At the DFT (LDA) level, tetragonal CuSc₂AsS₂ (space group I4̄m2, no. 119) shows an E_form of -1.15 eV per atom.

According to DFT-PBEsol, monoclinic Ca₃Fe₂CuO₆ (space group C2/m, no. 12) has an E_form of -2.01 eV per atom.

According to MS2, Rb2CuAuC4 (space group Pmmm) has an E_form of 0.35 eV per atom.

According to DFT-r2SCAN, orthorhombic Ti₄PdAu (space group Cmmm, no. 65) has an E_form of -0.42 eV per atom.

According to DFT-HSE06, tetragonal NaGaGeS₄ (space group I4̄, no. 82) has an E_form of -0.78 eV per atom.

According to r2SCAN+SOC, tetragonal Cu₄ZrS₄ (space group I4̄2m, no. 121) has an E_form of -0.72 eV per atom.

At the DFT-PBEsol level, orthorhombic In₂B₂N₃As (space group Pmm2, no. 25) shows an E_form of 0.02 eV per atom.

According to DFT (LDA), hexagonal La₃CoAl₃Si₂ (space group P6̄2m, no. 189) has an E_form of -0.59 eV per atom.

At the optB86b-vdW level, orthorhombic Ni₂AgAl₃ (space group Cmmm, no. 65) shows an E_form of -0.41 eV per atom.

At the PET-MAD-S 1.6 (machine-learned potential) level, monoclinic Ti₃VMo₂Ru₂N₄ (space group C2, no. 5) shows an E_form of -0.78 eV per atom.

According to DFT (LDA), AgNi2In (space group P63/mmc) (remark: doubtful: it includes the strain energy of another functional's geometry) has an E_form of 0.08 eV per atom.

At the SevenNet-l3i5+D3(BJ) (machine-learned potential) level, monoclinic Rb₂Li₂SnO₄ (space group C2/m, no. 12) shows an E_form of -1.78 eV per atom.

According to DFT-HSE06, monoclinic CsLiMgTe₂ (space group C2/m, no. 12) has an E_form of -1.20 eV per atom.

At the DFT-PBEsol level, orthorhombic Cu₂MnZrSe₄ (space group Fmm2, no. 42) shows an E_form of -0.50 eV per atom.

At the rVV10 level, La2YCl3 (space group C2/m) shows an E_form of -1.61 eV per atom.

According to r2SCAN+D3(BJ), monoclinic MgBiSbF₈ (space group Cm, no. 8) has an E_form of -2.88 eV per atom.

According to MACE-MPA-0 (machine-learned potential), tetragonal WZnAl₂ (space group I4/mmm, no. 139) has an E_form of -0.11 eV per atom.

According to DFT-HSE06, SrCa3Sb4N4 (space group Cm) has an E_form of -0.51 eV per atom.

At the SOGGA level, tetragonal Rh₄Cu (space group I4/m, no. 87) shows an E_form of 0.05 eV per atom.

At the r2SCAN+rVV10 level, rhombohedral Cd₂Hg₂ZnTe₅ (space group R3m, no. 160) shows an E_form of -0.36 eV per atom.

According to rev-vdW-DF2, tetragonal In₂Al₂AsSb₃ (space group P4̄m2, no. 115) has an E_form of -0.16 eV per atom.

According to DFT (LDA), tetragonal Mg₄SeTe₃ (space group I4̄2m, no. 121) has an E_form of -0.93 eV per atom.

At the AM05 level, orthorhombic W₂CoPt (space group Pmm2, no. 25) shows an E_form of -0.10 eV per atom.

According to DFT-PBEsol, tetragonal magnesium gallium selenide (space group P4̄2m, no. 111) has an E_form of -0.74 eV per atom.

At the optPBE-vdW level, TiHf3S5Se3 (space group P3m1) shows an E_form of -1.54 eV per atom.

At the PET-OMat-S (machine-learned potential) level, MgCd2Hg2Te5 (space group R3m) shows an E_form of -0.42 eV per atom.

According to SevenNet-l3i5 (machine-learned potential), orthorhombic Lu₃ScSe₃O₄ (space group Amm2, no. 38) has an E_form of -2.81 eV per atom.

At the r2SCAN+SOC level, orthorhombic W₂MoSi (space group Ama2, no. 40) shows an E_form of -0.13 eV per atom.

At the DFT-PBEsol level, Nb5Pt (space group C2/m) shows an E_form of -0.25 eV per atom.

At the rVV10 level, triclinic BiSb₃P₄Te₄ (space group P1, no. 1) shows an E_form of 0.11 eV per atom.

Experimentally, TeO2 (P41212) has a formation enthalpy of -77.3 kcal/mol (298 K). According to HSE06+D3(BJ), orthorhombic tellurium(IV) oxide (space group Aea2, no. 41) has an E_form of -0.64 eV per atom.

According to PET-OMAD-S (machine-learned potential), CsInTe2 (space group C2) has an E_form of -0.66 eV per atom.